First-principles data

At the HSE06 with r²SCAN's spin-orbit shift level, Mo0.5W0.5S2 on WS2 shows a calculated band gap E_g of WS2 of 2.044 eV and a calculated band gap E_g of Mo0.5W0.5S2 of 2.051 eV.

At the HSE06 with r²SCAN's spin-orbit shift level, SiH on HfNCl shows a calculated band gap E_g of HfNCl of 3.373 eV and a calculated band gap E_g of SiH of 2.907 eV.

At the HSE06 with r²SCAN's spin-orbit shift level, 1L-Mo0.5W0.5Se2/1L-tin disulfide shows a calculated band gap E_g of SnS2 of 2.457 eV and a calculated band gap E_g of Mo0.5W0.5Se2 of 1.759 eV.

At the HSE06 with r²SCAN's spin-orbit shift level, PtSe2 on TiNBr shows a calculated band gap E_g of TiNBr of 1.597 eV and a calculated band gap E_g of PtSe2 of 1.741 eV.

At the HSE06 with r²SCAN's spin-orbit shift level, 1L-tungsten disulfide/1L-mercuric iodide shows a calculated band gap E_g of HgI2 of 2.560 eV and a calculated band gap E_g of WS2 of 2.044 eV.

At the HSE06 with r²SCAN's spin-orbit shift level, 1L-tin selenide/1L-molybdenum disulfide shows a calculated band gap E_g of MoS2 of 2.074 eV and a calculated band gap E_g of SnSe of 1.510 eV.

According to HSE06 with r²SCAN's spin-orbit shift, 1L-tungsten diselenide/1L-zirconium triselenide has a calculated band gap E_g of ZrSe3 of 1.222 eV and a calculated band gap E_g of WSe2 of 1.720 eV.

According to HSE06 with r²SCAN's spin-orbit shift, 1L-MoTeSe/1L-PtTeSe has a calculated band gap E_g of PtTeSe of 1.131 eV and a calculated band gap E_g of MoTeSe of 1.592 eV.

At the HSE06 with r²SCAN's spin-orbit shift level, PtSeTe on PtSe2 shows a calculated band gap E_g of PtSe2 of 1.741 eV and a calculated band gap E_g of PtSeTe of 1.131 eV.

According to HSE06 with r²SCAN's spin-orbit shift, 1L-PbFI/1L-germanium monohydride has a calculated band gap E_g of GeH of 1.952 eV and a calculated band gap E_g of PbFI of 2.774 eV.

At the HSE06 with r²SCAN's spin-orbit shift level, 1L-SiH/1L-WSTe shows a calculated band gap E_g of WSTe of 1.649 eV and a calculated band gap E_g of SiH of 2.907 eV.

According to HSE06 with r²SCAN's spin-orbit shift, Mo0.75W0.25S2 on GaSe has a calculated band gap E_g of GaSe of 2.983 eV and a calculated band gap E_g of Mo0.75W0.25S2 of 2.064 eV.

At the HSE06 with r²SCAN's spin-orbit shift level, 1L-MoTeSe/1L-MoSSe shows a calculated band gap E_g of MoSSe of 1.938 eV and a calculated band gap E_g of MoTeSe of 1.592 eV.

At the HSE06 with r²SCAN's spin-orbit shift level, 1L-MoTeS/1L-molybdenum disulfide shows a calculated band gap E_g of MoS2 of 2.074 eV and a calculated band gap E_g of MoTeS of 1.490 eV.

At the HSE06 with r²SCAN's spin-orbit shift level, ZrNCl on In2Se3-oct shows a calculated band gap E_g of In2Se3-oct of 1.504 eV and a calculated band gap E_g of ZrNCl of 2.881 eV.

According to HSE06 with r²SCAN's spin-orbit shift, 1L-PtSeTe/1L-Mo0.25W0.75Te2 has a calculated band gap E_g of Mo0.25W0.75Te2 of 1.223 eV and a calculated band gap E_g of PtSeTe of 1.131 eV.

At the HSE06 with r²SCAN's spin-orbit shift level, SnSe2 on HfS2 shows a calculated band gap E_g of HfS2 of 2.007 eV and a calculated band gap E_g of SnSe2 of 1.452 eV.

At the HSE06 with r²SCAN's spin-orbit shift level, 1L-MoTeSe/1L-tungsten disulfide shows a calculated band gap E_g of WS2 of 2.044 eV and a calculated band gap E_g of MoTeSe of 1.592 eV.

At the HSE06 with r²SCAN's spin-orbit shift level, 1L-magnesium thioaluminate/1L-Mo0.5W0.5S2 shows a calculated band gap E_g of Mo0.5W0.5S2 of 2.051 eV and a calculated band gap E_g of MgAl2S4 of 3.018 eV.

At the HSE06 with r²SCAN's spin-orbit shift level, 1L-Mo0.5W0.5Se2/1L-molybdenum diselenide shows a calculated band gap E_g of MoSe2 of 1.795 eV and a calculated band gap E_g of Mo0.5W0.5Se2 of 1.759 eV.

At the HSE06 with r²SCAN's spin-orbit shift level, 1L-molybdenum ditelluride/1L-PtSeS shows a calculated band gap E_g of PtSeS of 2.111 eV and a calculated band gap E_g of MoTe2 of 1.367 eV.

At the HSE06 with r²SCAN's spin-orbit shift level, WSi2N4 on SnS2 shows a calculated band gap E_g of SnS2 of 2.457 eV and a calculated band gap E_g of WSi2N4 of 2.730 eV.

According to HSE06 with r²SCAN's spin-orbit shift, 1L-hafnium disulfide/1L-MgAl2Se4 has a calculated band gap E_g of MgAl2Se4 of 2.101 eV and a calculated band gap E_g of HfS2 of 2.007 eV.

According to HSE06 with r²SCAN's spin-orbit shift, GeS on MgPSe3 has a calculated band gap E_g of MgPSe3 of 3.039 eV and a calculated band gap E_g of GeS of 2.380 eV.